Calculated properties

| compound | symmetry | system | theory | remark | result |
|---|---|---|---|---|---|
| an extra N atom in amorphous Ta50N32O18 | - | in one cell, at the highest saddle of the easiest endless path, with nearby atoms Ta 1.98, Ta 2.03, Ta 2.08, Ta 2.13 Å away, without zero-point energy | PBEsol on rescaled r²SCAN geometries | not checked against measurements; an unconverged hop may be higher; exchange with the host's own atoms wasn't searched, and may be easier; for H in metallic glasses such barriers are mostly above the measured ones; a learned potential made the glass | permeability activation energy E$_Φ$ per atom referenced to N$_2$(g) 0.00 eV |
| the reaction RuCp2(g) + 45/4 O2(g) → Ru(s) + 10 CO2(g) + 5/2 H2(g) + 5/2 H2O(g) | - | - | ωB97M(2) with measured sublimation enthalpies | the same calculation in ωB97M-V missed its lab check | ΔH$_{rxn}$(298 K) -48.17 eV |
| W | Im-3m | ordered alloy with Pd on 1 of 16 W sites, neutral W15Pd cell of symmetry Pm-3m, in tension along [100], other stresses relaxed | DFT-r2SCAN | - | transverse strain ε$_⊥$ orthogonal to [010] and the load under an applied tensile strain of 15% -4.9 %; transverse strain ε$_⊥$ orthogonal to [010] and the load under an applied tensile strain of 17.5% -5.9 % |
| 4H-SiC | - | Si-site Ga paired with a Si-on-C antisite defect, 4H phase, S = 1/2 center at the Si h site and C k site, net charge 0 e, local symmetry close to Cs | DFT-HSE06 | - | total spin population on the C atoms 0.38 electrons; total spin population on the Ga atoms 0.16 electrons; total spin population on the Si atoms 0.47 electrons |
| a-InGaO (In:Ga = 3:1) | - | metal with the most spin at an O vacancy (charge +1) | LAK on r²SCAN geometries | not checked against measurements; a learned potential made the glass; the isotropic part lacks core polarization; such forms are almost never the stable ones; some sites may ionize in a larger cell | mean signed A$_{iso}$ of ⁶⁹Ga over 10 sites where that is Ga 1669 MHz; lowest isotropic hyperfine coupling of gallium-69 over 10 sites where that is Ga 1025 MHz; A$_{iso}$(⁶⁹Ga), maximum over 10 sites where that is Ga 2392 MHz; 1σ of the ⁶⁹Ga Fermi-contact hyperfine coupling across 10 sites where that is Ga 448 MHz |
| wurtzite GaN | No. 186 | Ga-site Li paired with Ga-site Si, charge 0, spin 1/2, about Cs symmetry, nucleus: Ga with 4 N at 1.93 to 1.96 Å, 1.94 Å from the atom with the most spin, mean of 2 alike | DD-PBE0 on HSE06 geometries | the isotropic part lacks core polarization | isotropic hyperfine parameter a(⁶⁹Ga) -89.7 MHz; ⁶⁹Ga anisotropic hyperfine parameter b (A∥ = a + 2b) 0.70 MHz |
| monoclinic ZrO$_2$ | - | O-site Cl paired with Zr-site Sr, charge -2, spin 1/2, on the O site with 3 Zr at a mean 2.09 Å, about C1 symmetry, nucleus: Zr with 6 O at 2.03 to 2.30 Å and 1 Cl at 2.49 Å, with the most spin | PBEsol on HSE06 geometries | hardly checked against measurements for such a metal; the orbital term is left out, and may be large; the isotropic part lacks core polarization | Zr-91 spin-dipolar hyperfine constant A$_{dip}$ (A∥ = A$_{iso}$ + 2A_dip) 8.64 MHz |
| Hf1 O4 Zr1 | No. 7 | Hf-site Sc paired with Hf-site Sc, polar orthorhombic phase, Hf and Zr in alternate (001) planes, charge -1, spin 1/2, about C1 symmetry, nucleus: Hf with 7 O at 2.03 to 2.28 Å, 4.67 Å from the atom with the most spin | r²SCAN on HSE06 geometries | this charge is never the stable one; the isotropic part lacks core polarization | isotropic hyperfine coupling constant of ¹⁷⁷Hf 5.01 MHz; ¹⁷⁷Hf anisotropic hyperfine parameter b (A∥ = a + 2b) 1.33 MHz |
| CHOH adsorbed on Rh(111) precovered with 1.9 acac per nm² | - | 1.57 nm² cell, acac: acetylacetonate | rev-vdW-DF2 | - | smallest bond length between C of the adsorbate and Rh of the surface 2.01 angstrom; smallest bond length between O of the adsorbate and Rh of the surface 2.26 angstrom; intra-adsorbate C–H bond length 1.11 angstrom; intra-adsorbate C–O bond length 1.42 angstrom; intra-adsorbate O–H bond length 1.04 angstrom |
| Ni1 Si1 | No. 62 | As_Si–F_Si pair (with F off-center), MnP-type structure, 96-site supercell, pair separation 3.22 Å (ideal site separation 3.80 Å), 2 shared host neighbours, F coordinated by 3 Ni | PBEsol on rescaled r²SCAN geometries | not checked against measurements; may include binding to the vacancy beside F; the interaction reaches far, so further shells and periodic images may matter | E$_b$ (positive if bound) 0.142 eV |
| α-phase Al$_2$O$_3$(0001) surface after hydroxylation, with an areal density of bridging OH of 15.3 nm⁻² | - | reaction O-AlEt2* + O3 → O-AlEt(CH2CH2-OOOH)* (oxidant's insertion; following O-H* + AlEt3 → O-AlEt2* + C2H6; the grafted Al is bonded to one O and one OH of the surface), 1.37 nm² simulation cell | transition-state theory on RPBE//r²SCAN+rVV10 | not checked against measurements; a barrierless path may exist; a lower path may exist; its electronic state is in doubt; one determinant describes ozone poorly | log10[k(100 °C)/s⁻¹], starting from the adsorbed state 8.8 |
| a-GaZnO (Ga:Zn = 1:1) | - | Zn atom (bonded to 4 O at 1.87 to 2.03 Å), sample 6, generated by quenching, no defect introduced | r²SCAN with semicore states | such values missed their lab check; a learned potential made the glass | ⁶⁷Zn NMR quadrupolar coupling parameter C_Q -23.3 MHz |
| gaseous Zr(vinyl)Cl3 | - | name: trichloro(vinyl)zirconium | G0W0@ωB97X-D3(BJ)//ωB97X-D3(BJ) | not checked against measurements | binding energy of occupied level 7 counted down from the HOMO, degenerate levels counted once 13.1 eV; binding energy of occupied level 8 counted down from the HOMO, degenerate levels counted once 15.1 eV; binding energy of occupied level 9 counted down from the HOMO, degenerate levels counted once 16.9 eV; binding energy of occupied level 10 counted down from the HOMO, degenerate levels counted once 19.8 eV; binding energy of occupied level 11 counted down from the HOMO, degenerate levels counted once 24.3 eV; binding energy of occupied level 12 counted down from the HOMO, degenerate levels counted once 24.7 eV |
| low-density a-InGaZnO$_4$ model with ρ = 5.53 g·cm⁻³ | - | O atom (neighbours In at 2.06 Å (which has 5 O), In at 2.07 Å (5 O), In at 2.23 Å (6 O)), pristine, quenched model 7, 1 eV broadening, energies calibrated against the measured ZnO peak | r²SCAN with half a core hole | not checked against measurements; a learned potential made the glass | O K-edge absorption intensity at the top of peak 1 of 2 (as a cross section) 1.15 Mb; O K-edge absorption cross section at the 2nd of 2 peaks 0.93 Mb |
| gaseous GaMe(OiPr) | - | name: isopropoxo(methyl)gallium | binary-encounter-Bethe (BEB) theory on Hartree-Fock orbitals with an ωB97M-V threshold | this method missed its lab check | peak electron-impact TICS 15.4 Å² |
| Si2 Ti1 | No. 70 | unsupported nanowire of diameter 1.28 nm with its axis along [001], made, axes chosen so that a < b < c, 78-atom Ti$_{26}$Si$_{52}$ repeat unit | RPBE on rescaled r²SCAN geometries | partly reconstructed from the ideal cut; functionals differ widely on its moments | maximum atomic magnetic moment 0.38 μ_B; min. on-site moment μ$_{min}$ (negative if antiparallel to μ$_{max}$) -0.34 μ_B; sum of local magnetic moments per 78-atom cell 0.06 μ_B |
| gaseous Ru(C6H6) | - | name: (benzene)ruthenium | binary-encounter-Bethe (BEB) theory on G0W0 levels//ωB97X-D3(BJ) | not checked against measurements | peak electron-impact TICS 24.0 Å²; incident electron energy at maximum ionization cross section 68 eV |
| Al1 Ga3 P4 | No. 215 | Al-site Mn, alloy with ordered site occupancies | DFT-r2SCAN | - | shortest Mn–P bond length, q = +1 2.32 angstrom; Δr(Mn) from the lattice site, q = +1 0.05 angstrom; shortest Mn–P bond length, q = 0 2.36 angstrom; Δr(Mn) from the lattice site, q = 0 0.00 angstrom; shortest Mn–P bond length, q = -1 2.40 angstrom; Δr(Mn) from the lattice site, q = -1 0.00 angstrom |
| amorphous In-Ga-Zn oxide (In:Ga:Zn = 2:1:3) | - | In atom (neighbours O at 1.98, 2.05 and 2.06 Å; nearest metal Ga at 3.29 Å; 2.38 Å from the defect) at an O vacancy (charge +2; the missing O was bonded to 2 In and 2 Zn; nearest metals In at 2.4 Å, In at 2.4 Å, Zn at 2.6 Å, Zn at 3.4 Å and Zn at 3.5 Å) | LAK ΔSCF on r²SCAN geometries | not checked against measurements; a learned potential made the glass; without the cell's charged background, about 0.2 eV higher per unit of positive charge | In 3d XPS binding energy shift vs. the mean over In atoms in the defect-free film 1.20 eV |
| a-InZnO (In:Zn = 1:5) | - | O atom (bonded to 2 In and 2 Zn; 2.84 Å from the defect) at two interstitial H from a split H2 (charge 0; as one H on metal and a hydroxyl; the metals nearest to either H are Zn at 1.6 Å, Zn at 2.4 Å, Zn at 2.5 Å, In at 2.6 Å and In at 2.7 Å) | LAK on r²SCAN geometries | such values missed their lab check; a learned potential made the glass; includes a lasting rearrangement of the glass | oxygen-17 quadrupolar coupling C_Q 3.69 MHz |
| zinc blende InP | - | In-site Re, spin-polarized, total moment 2 μB at charge state +2 and 1 μB at charge state +1 | HISS | such values missed their lab check | reorganisation energy λ for q = +2, starting at the q = +1 equilibrium geometry 0.13 eV; Huang–Rhys factor S for relaxation in charge state +2 from the geometry of charge state +1 6.1; accepting-mode phonon energy ħΩ for charge state +2, along the +2/+1 configuration coordinate 18 meV; reorganisation energy λ for q = +1, starting at the q = +2 equilibrium geometry 0.13 eV; Huang–Rhys factor S for relaxation in charge state +1 from the geometry of charge state +2 6.0; accepting-mode phonon energy ħΩ for charge state +1, along the +2/+1 configuration coordinate 19 meV |
| cubic diamond (C) | - | Y substitutional, spin-polarized, total moment 1 μB at charge state +2 and 0 μB at charge state +1 | DD-r²SCAN | may be a broken-symmetry spin state; the spin is unsure; such values missed their lab check | vertical transition energy for radiative electron capture, initial charge state +2 4.90 eV; vertical absorption energy for exciting an electron from the defect at charge +1 to the conduction band 5.52 eV; vertical PL energy, valence band hole captured by the defect at q = +1 0.07 eV; vertical optical ionization energy, hole to the valence band, initial charge state +2 0.68 eV |
| regular As-As bond + N, near the Al$_2$O$_3$/In$_{0.5}$Ga$_{0.5}$As(001) interface, As-terminated | - | 1.2 Å deep in In$_{0.5}$Ga$_{0.5}$As, interface 1, top As-terminated In$_{0.5}$Ga$_{0.5}$As(001)/Al$_2$O$_3$ interface | DFT-r2SCAN | one site in one model; not checked against measurements | binding energy relative to an isolated N atom (positive if bound) with the Fermi level at the valence band maximum of In$_{0.5}$Ga$_{0.5}$As 3.56 eV; nitrogen binding energy referenced to the isolated atom (Fermi energy at the center of the In$_{0.5}$Ga$_{0.5}$As bandgap, positive if favorable) 3.66 eV; N binding energy relative to the gas-phase atom (positive when bound, electron chemical potential at the In$_{0.5}$Ga$_{0.5}$As CBM) 3.75 eV |
| Mg_4 on fully CH$_3$-terminated Si(111) (one CH$_3$ on each top Si atom) | - | most stable configuration found, no reaction with the surface | rev-vdW-DF2 | the same calculation in r2SCAN+rVV10 missed its lab check | binding energy per atom relative to isolated adatoms (positive = bound) 0.23 eV; binding energy of one atom to the rest of the adsorbed cluster, relative to an isolated adatom (positive if bound) 0.56 eV; E/atom above the bulk metal 1.02 eV; binding energy per atom relative to free atoms (positive = bound) 0.35 eV; dissociation energy into adsorbed 2-atom and 2-atom clusters 0.77 eV |
| amorphous In-Ga-Zn oxide (In:Ga:Zn = 10:1:1) | - | In atom (with a share of the trapped electrons; neighbours O at 2.15, 2.16, 2.26 and 2.28 Å; nearest metal In at 3.10 Å; 4.09 Å from the defect) at interstitial H (charge -1; as a hydroxyl; nearest metals In at 2.7 Å, In at 2.8 Å, Zn at 2.9 Å, In at 3.2 Å and In at 3.3 Å) | DFT-r2SCAN | such values missed their lab check, which had only other elements; a learned potential made the glass; it may ionize in a larger cell; metals trap two of the electrons, and in HSE06 such forms are almost never as stable as charge +1 | ¹¹⁵In quadrupole coupling C_Q (eQV_zz/h) -201 MHz; η (EFG) 0.50 |
| pre-reactive complex in the gas-phase reaction of TiBr$_4$ with CH$_3$C(O)OH forming Ti(CH$_3$C(O)O)Br$_3$ and HBr | - | spin multiplicity 1 | PBE0-D3(BJ)//ωB97X-D3(BJ) | not checked against measurements | enthalpy at 298 K with respect to the infinitely separated reactants -46.0 kJ mol⁻¹ |
| Mg1 Se4 Zn3 | No. 215 | Mg-site Au, atomically ordered alloy, each species in equilibrium with its pure elemental phase | rev-vdW-DF2 with HSE06 band edges | not checked against measurements | formation energy for E$_F$ in the middle of the band gap 3.44 eV; preferred defect charge q with the electron chemical potential at mid-gap -1 e |
| gas-phase dissociative electron attachment e⁻ + WCl5(OtBu) → WCl5⁻ + OtBu | - | - | r²SCAN-D4//ωB97X-D3(BJ) | not checked against measurements | thermodynamic threshold energy at 0 K 0.01 eV |
| interstitial H in amorphous In2O3 (in cells of 150 atoms) | - | 150-atom sample no. 6 | DFT-r2SCAN | a learned potential made the glass; not checked against measurements; the RPA puts such levels lower in energy; the trap may ionise in a larger cell | thermodynamic (+1/-1) level measured downwards from the conduction band minimum, with the site optimized separately for each charge state -1.07 eV |
| Zr substituting for one N atom 2.1 Å below the (100) surface of TiN | - | Zr moves off-site on relaxation | rev-vdW-DF2 | this method missed its lab check on pure metals; metastable, as a structure with a displaced host atom lies over 1 eV lower | substitution energy of Zr for N, Zr from solid Zr, N returned to gaseous NH$_3$ minus 3/2 H$_2$ 11.54 eV; energy of the impurity at this site relative to the same kind of site 4.3 Å deep (negative means more stable here) 0.44 eV |
| fluorine-passivated wurtzite ZnO(10$\bar{1}$0) with 11.9 fluorine atoms per nm² | - | ligand transfer F* + BCl3 → Cl* + BFCl2, which hands Cl to a top Zn atom (originally bonded to 4 F and 1 O; already with 1 Cl in place of as many F), in-plane supercell area: 1.34 nm2 | HSE06-D3(BJ)//r²SCAN+rVV10 | r2SCAN+rVV10 missed its lab check on barriers; a barrierless path may exist; a more strongly bound state lies off this path; the saddle covers only part of the step; the surface is metastable, as it has a lower form | effective activation energy E$_a$,eff (largest uphill climb from any state to a later one, desorption included) 0.38 eV |
| beta-Ga$_2$O$_3$ | No. 12 | Ga-site Mg paired with a missing Ga atom, 4-fold O-coordinated Ga site (mean distance 1.84 Å) and 4-fold O-coordinated Ga site (mean distance 1.84 Å), total magnetic moment 2 μB for q = +2 and 1 μB for q = +1 | HSE06 + one-dimensional multiphonon theory | the same atoms are lower as another defect; from an extrapolated curve; other routes probably dominate; such values missed their lab check badly, and real capture can be far faster | electron capture cross section by direct multiphonon emission at 300 K for the defect in charge state +2 1.1e-22 cm²; electron capture cross section by direct multiphonon emission at 150 K for the defect in charge state +2 3.2e-24 cm²; electron capture cross section by direct multiphonon emission at 450 K for the defect in charge state +2 3.4e-21 cm²; direct multiphonon rate coefficient for electron capture at T = 300 K into the defect with initial charge q = +2 2.4e-15 cm³/s; thermal activation energy of σ$_n$ near 300 K, electron capture at q = +2 0.20 eV |